{"compound": "Ba2InO3Cl", "space_group": "P4/nmm", "system": "holes", "method": "r²SCAN+SOC", "Seebeck coefficient at 900 K (doping 1e+18 per cm³) [μV/K]": 664, "Seebeck coefficient at 900 K (doping 1e+19 per cm³) [μV/K]": 466, "Seebeck coefficient at 900 K (doping 1e+20 per cm³) [μV/K]": 270, "Seebeck coefficient at 900 K (doping 1e+21 per cm³) [μV/K]": 114}
{"compound": "hexagonal BiPO4", "space_group": "P3121", "system": "electrons", "method": "HSE06+SOC", "Seebeck coefficient at 900 K (doping 1e+18 per cm³) [μV/K]": -747, "Seebeck coefficient at 900 K (doping 1e+19 per cm³) [μV/K]": -549, "Seebeck coefficient at 900 K (doping 1e+20 per cm³) [μV/K]": -351, "Seebeck coefficient at 900 K (doping 1e+21 per cm³) [μV/K]": -157}
{"compound": "Bi₄Mg₅Sr", "space_group": "P3̄m1, trigonal", "system": "electrons as charge carriers", "method": "HSE06+SOC", "Seebeck coefficient at 900 K (doping 1e+18 per cm³) [μV/K]": -82, "Seebeck coefficient at 900 K (doping 1e+19 per cm³) [μV/K]": -93, "Seebeck coefficient at 900 K (doping 1e+20 per cm³) [μV/K]": -149, "Seebeck coefficient at 900 K (doping 1e+21 per cm³) [μV/K]": -55}
{"compound": "GaInSr₂S₅", "space_group": "Cmc2₁, orthorhombic", "system": "electrons as charge carriers", "method": "r²SCAN+SOC", "Seebeck coefficient at 900 K (doping 1e+18 per cm³) [μV/K]": -610, "Seebeck coefficient at 900 K (doping 1e+19 per cm³) [μV/K]": -413, "Seebeck coefficient at 900 K (doping 1e+20 per cm³) [μV/K]": -226, "Seebeck coefficient at 900 K (doping 1e+21 per cm³) [μV/K]": -86}
{"compound": "Ge₂Sb₂Se₅", "space_group": "P3̄m1, trigonal", "system": "holes", "method": "HSE06+SOC", "Seebeck coefficient at 900 K (doping 1e+18 per cm³) [μV/K]": 125, "Seebeck coefficient at 900 K (doping 1e+19 per cm³) [μV/K]": 361, "Seebeck coefficient at 900 K (doping 1e+20 per cm³) [μV/K]": 245, "Seebeck coefficient at 900 K (doping 1e+21 per cm³) [μV/K]": 104}
{"compound": "Hf₃Y₄O₁₂", "space_group": "P1̄, triclinic", "system": "electrons as charge carriers", "method": "r²SCAN+SOC", "Seebeck coefficient at 900 K (doping 1e+18 per cm³) [μV/K]": -748, "Seebeck coefficient at 900 K (doping 1e+19 per cm³) [μV/K]": -550, "Seebeck coefficient at 900 K (doping 1e+20 per cm³) [μV/K]": -352, "Seebeck coefficient at 900 K (doping 1e+21 per cm³) [μV/K]": -156}
{"compound": "ScSbSe3", "space_group": "P21/m", "system": "electrons", "method": "r²SCAN+SOC", "remark": "The undoped crystal's own electrons and holes change the coefficient by 10 μV/K or more up to 10¹⁹ per cm³ at 900 K, and the second set's often at heavier doping and lower temperature too. Those values hang on the gap, and on giving electrons and holes the same relaxation time. r2SCAN usually makes a gap too narrow. HSE06 gives these bands a gap of 1.08 eV", "Seebeck coefficient at 900 K (doping 1e+18 per cm³) [μV/K]": -164, "Seebeck coefficient at 900 K (doping 1e+19 per cm³) [μV/K]": -431, "Seebeck coefficient at 900 K (doping 1e+20 per cm³) [μV/K]": -253, "Seebeck coefficient at 900 K (doping 1e+21 per cm³) [μV/K]": -96}
{"compound": "Mg₂CaF₆", "space_group": "C2/m, monoclinic", "system": "holes", "method": "HSE06+SOC", "remark": "The holes are so heavy that they may hop rather than move in bands, which the calculation assumes", "Seebeck coefficient at 900 K (doping 1e+18 per cm³) [μV/K]": 937, "Seebeck coefficient at 900 K (doping 1e+19 per cm³) [μV/K]": 739, "Seebeck coefficient at 900 K (doping 1e+20 per cm³) [μV/K]": 541, "Seebeck coefficient at 900 K (doping 1e+21 per cm³) [μV/K]": 343}